Simulation summary

crystal & space group & case & functional & remark & result \\
\hline
OsSi & Pm-3m & Os vacancy & RPBE & the same calculation in r2SCAN missed its lab check on diffusion in compounds & effective defect formation energy in the stoichiometric compound at 300 °C 0.97 eV \\
a-C:H with 36 at.% H (modeled as C$_{96}$H$_{54}$) & - & one NO molecule, closest guest–host pair N···H at 1.81 Å, in one cell's bottleneck centred 1.7 Å from the nearest atom of the glass without the guest & PBE0-D3(BJ) on r2SCAN+rVV10 geometries & not checked against measurements; the glass is a bond-switching model; the search can miss sites where the gas takes an electron or reacts & activation energy for permeation, from the gas phase to the top of the easiest path through the glass 0.87 eV; migration energy E$_m$ (deepest site to the peak of the lowest-barrier path across the glass) 1.16 eV \\
Al1 Zr1 & Cmcm & Zr–vacancy pair on the Al sublattice & PBEsol + transition-state theory with r2SCAN vibrations & the same calculation in r2SCAN missed its lab check on diffusion in compounds & log10 D$_d$ ∥ c (defect diffusivity in cm²/s, T = 300 °C) -11.1 \\
RhCl(PF3)2 adsorbed on Si-terminated MnP-type RhSi(011) (axes b < a < c) & - & - & detailed balance with unit sticking on RPBE//rev-vdW-DF2 & the same calculation in rev-vdW-DF2 missed its lab check on binding energies & desorption rate constant at 200 °C, log10(k/s⁻¹) -7.8; desorption rate constant at 300 °C, log10(k/s⁻¹) -3.4; desorption rate constant at 400 °C, log10(k/s⁻¹) -0.3 \\
P42/nmc-phase ZrO$_2$ (tetragonal) & - & coherent with the (101) plane of the polar phase at +3% biaxial strain, in its own most stable orientation & PBEsol & not checked against measurements; the tetragonal cell is distorted, and is tetragonal only on average & calculated bandgap 4.0 eV \\
substrate-free 1L 1T-HfS$_2$ containing an intralayer Ti interstitial & - & - & r2SCAN+rVV10 & depends on the cell's size; a carrier spreads over the cell; the same atoms are lower as another defect; not checked against measurements & binding energy of the free neutral atom to the sheet (positive if bound) 3.13 eV \\
reaction Mo(PhEt)* + O* → Mo* + cyclo[C(CH2CH3)CHCH(O)CHCHCH]* on Mo(111) & - & PhEt: ethylbenzene & RPBE//rev-vdW-DF2 & the saddle is only one stage's, and another may be higher; DFT didn't follow the whole path; an earlier saddle may be higher & E$_{TS}$ − E$_{IS}$, with the reactants adsorbed separately as the initial state 2.78 eV \\
near-interface Si dangling bond backed by three Si, HfSiO$_4$ on Si(001) & - & 0.5 Å into the Si from interface 2, the lower (001) face of Si against HfSiO4, total charge +1, reaction: Si-H + H in a bond of the channel → bare Si + H2 & HSE06 & one path at one site in one model; the H2 is bound to the site; this method missed its lab check & E$_a$ (forward) 0.74 eV; reverse barrier 0.55 eV; energy of reaction (final minus initial state) 0.19 eV \\
gas-phase dissociation Al(MeCp)⁺ → Al + MeCp⁺ & - & - & ωB97M-V//ωB97X-D3(BJ) & not checked against measurements; a ground state's spin is unsure & reaction energy for dissociation at 0 K 4.45 eV \\
Si-I & - & carbon interstitial adjacent to bismuth at a substitutional site ($\mathrm{C_{i}}$–$\mathrm{Bi_{Si}}$), charge +1, atom: Si with 1 C at 1.77 Å, 2 Si at 2.31 Å and 1 Bi at 2.76 Å, 1.8 Å from the defect & r2SCAN ΔSCF & such values missed their lab check; one k-point can split like atoms by about 0.3 eV; the frozen core may make Si's shifts 10 to 20% too large & Si 2p core-level binding energy shift from the defect-free crystal 0.69 eV; initial-state contribution to the Si 2p core-level shift relative to the perfect crystal 0.66 eV; ΔE$_B$(Si 2p) due to final-state effects (vs. the pristine host) 0.03 eV \\
fcc-Ir(111)/bcc-Nb(110) (4 ML)/fcc-Ir(111) junction & - & written from the bottom layer up, lattice-matched with 6:5:6 surface cells, strains up to 0.8%, close-packed rows misoriented by 19° at the lower interface and 19° at the upper, upper lead in the same crystal orientation as the lower & LAK + Landauer transport & the same calculation in r2SCAN missed its lab check on sharp joins of pure metals; an idealized interface & specific resistance (resistance × area) 1.54 fΩ m²; average electron reflection coefficient 74.1 %; Landauer conductance per unit cross-sectional area 0.4814 ×10¹⁵ S/m² \\
4H-SiC (space group P6₃mc) with 1.56% of the Si atoms replaced by As (7.6×10²⁰ cm⁻³) & - & periodically repeated neutral dopants, k site coordinated by 4 C, r2SCAN lattice constants of the pristine host, site symmetry 3m, no SOC & HSE06 on r2SCAN geometries & this method missed its lab check; another form is close in energy, and other methods may prefer it & calculated Δ(E$_C$ − E$_V$) on doping for the host-like band edges -0.044 eV \\
wurtzite GaN & P6$_3$mc & ruthenium interstitial ($\mathrm{Ru_{i}}$), net spin moment: 1 μB for charge +1, 0 μB for charge 0, metastable defect configuration for charge +1 & HISS & one charge is never the lowest (negative U); the spin is unsure; such values missed their lab check & vertical luminescence energy for conduction-band electron capture, initial defect charge +1 0.69 eV; Franck-Condon photoionization energy for electron release from charge 0 1.81 eV; classical (Franck-Condon) emission energy for radiative hole capture at charge 0 2.25 eV; vertical valence-band-to-defect transition energy, initial charge +1 3.37 eV \\
amorphous InGaZnO4 & - & In atom (neighbours O at 2.09, 2.13, 2.17 and 2.20 Å; nearest metal In at 3.14 Å; 2.19 Å from the defect) with the most spin in its sphere at an O vacancy (charge +1; the missing O was bonded to 2 In, 1 Ga and 1 Zn; nearest metals In at 2.1 Å, In at 2.2 Å, Ga at 2.4 Å, Zn at 2.5 Å and In at 3.2 Å) & HSE06 on r2SCAN geometries & not checked against measurements; a learned potential made the glass; this method's Ga and In couplings were 30 to 70% too small in two measured radicals; the isotropic part lacks core polarization; this form is never the stable one in HSE06 & isotropic hyperfine constant A$_{iso}$ of ¹¹⁵In 2667 MHz; ¹¹⁵In HFCC (smallest-magnitude principal component) 2604 MHz; ¹¹⁵In hyperfine interaction along the principal axis of second-strongest coupling 2609 MHz; ¹¹⁵In A-tensor principal value (largest by absolute value) 2788 MHz \\
rutile-structured TiO$_2$ with Ti-site Si substitution (1 in 8 f.u.) & - & P$\bar{1}$ phase in a (101) film epitaxially constrained to the RuO$_2$ lattice, referred to ideal rutile axes & PBEsol on r2SCAN+rVV10 geometries & this method missed its lab check & electronic dielectric constant along a 6.85; ion-clamped dielectric constant along b 6.68; clamped-ion dielectric constant in the c direction 8.05 \\
Ba5 Pb3 & I4/mcm & r2SCAN lattice parameters and atomic positions & r2SCAN with spin–orbit coupling + Boltzmann transport with a constant mean free path & not checked against measurements; the structure isn't fully relaxed & transverse orbital magnetoresistance Δρ/ρ at Bλ = 100 T nm (averaged over three axes) 1.3 %; transverse orbital magnetoresistance Δρ/ρ at Bλ = 1000 T nm (averaged over three axes) 76 %; longitudinal orbital magnetoresistance Δρ/ρ at Bℓ = 100 T nm, averaged over three axes 0.12 %; longitudinal orbital magnetoresistance Δρ/ρ at Bℓ = 1000 T nm, averaged over three axes 2.2 % \\
a-TiO$_2$ with a surface OH coverage of 4.1 per nm² & - & reaction O-H* + HfCl4 → O-HfCl3* + HCl at a full inhibitor layer of trimethoxy(propyl)silane (bound by Si(nPr)(OMe)3 + H* → SiC5H13O2* + CH4O; 2.0 per nm²), less one molecule per cell,, in-plane cell area 1.46 nm², pressure of the gas 10 Pa & transition-state theory on r2SCAN+rVV10 & not checked against measurements; an unconfirmed saddle; one patch of a glass that a learned potential made; with estimated vibrations & common logarithm of the net per-site reaction rate in s⁻¹ at 150 °C, competition from other reactions ignored 2.9; common logarithm of the net per-site reaction rate in s⁻¹ at 250 °C, competition from other reactions ignored 4.1; common logarithm of the net per-site reaction rate in s⁻¹ at 350 °C, competition from other reactions ignored 4.1 \\
initially clean Ru(0001) after adsorption of 1.3 N atoms per nm² & - & reaction 1/2 N2(g) → N(surface), lateral cell area of 0.76 nm² & r2SCAN+rVV10 & this method missed its lab check & mean ΔE$_{rxn}$ from zero up to this coverage -1.43 eV \\
unimolecular decomposition WHF$_2$⁻ → F⁻ + WHF in vacuum & - & - & ωB97M-V//ωB97X-D3(BJ) & not checked against measurements; a ground state's spin is unsure & reaction energy for dissociation at 0 K 3.75 eV \\
gas-phase dissociation Ga(Me-amd) → Ga + Me-amd & - & Me-amd: N,N'-dimethylacetamidinato & ωB97M-V//ωB97X-D3(BJ) & not checked against measurements & 0 K bond dissociation energy 3.61 eV \\
hydroxylated monoclinic HfO2(-111), with 2.3 terminal OH and 2.3 bridging OH per nm² & - & band of the O-H stretch of hydrogen-bonded OH bonded to two Hf (one mode per cell) at the reacting site before the step O-H* + SiMe2(NMe2)2 → O-SiMe2(NMe2)* + HNMe2, 1.3 nm² cell & rev-vdW-DF2 & not checked against measurements & out-of-plane IR intensity per cell 38 km/mol \\
orthorhombic Hf0.5Zr0.5O2 between TiN(111) electrodes & - & Ti atom (bonded to 4 N at 2.07 to 2.13 Å and 1 O at 2.19 Å; bonded to the added N; in the electrode's outer plane that the polarization points away from) at N on O's site (1.4 Å outside the electrode's outer plane that the polarization points away from) in a stack & LAK ΔSCF on r2SCAN geometries & atoms' shifts narrowly missed their lab check; one small model of the interface; the stack's own moments are left out & BE(Ti 2p3/2) from the Fermi level after calibration against a single measured line 454.84 eV; Ti 2p XPS peak shift on the binding-energy scale, measured from the mean position inside the defect-free electrode -0.14 eV \\
a Ge dangling bond (backed by two Ge and one O) near the interface of Al2O3 on Ge(001) & - & 0.3 Å into the Ge from interface 2, the lower (001) face of Ge against Al2O3, total charge 0, reaction: Ge• + HF → Ge-F + H & r2SCAN & one path at one site in one model; the released atom ends up bonded, not free; not checked against measurements & final-state energy on the reaction path, measured from the unreacted neutral dangling bond and isolated HF -0.24 eV; E(separated products) − E(separated reactants) 1.68 eV \\
Al(C2H5)(MeCp) adsorbed on Al/Sc-terminated Al3Sc(111) & - & - & rev-vdW-DF2 & - & nearest-neighbor distance from adsorbate Al to surface Al 2.59 Å; shortest interfacial Al–Sc bond, adsorbate Al to surface Sc 2.83 Å; shortest interfacial C–Sc bond, adsorbate C to surface Sc 2.78 Å; longest Al–C bond in the adsorbed species 2.08 Å; length of the longest C-C bond within the adsorbed species 1.54 Å \\